{"compound": "tetragonal ordered AlSb0.5As0.5", "space_group": "P4/mmm", "method": "r²SCAN", "remark": "doubtful: the cell and its end members may not have kept one structure", "mixing enthalpy with respect to Fm-3m AlAs and Fm-3m AlSb [meV/atom]": 71.02}